First-principles data

Ru(CO)2 adsorbed on Ru(0001) precovered with 3.9 N per nm², 1.02 nm² cell / RPBE//rev-vdW-DF2 (remark: the same calculation in rev-vdW-DF2 missed its lab check on clean surfaces; a ligand is bound by another atom than usual; the search may have missed a lower arrangement of the layer) / ΔE_ads relative to the clean surface (positive = weaker adsorption) 0.01 eV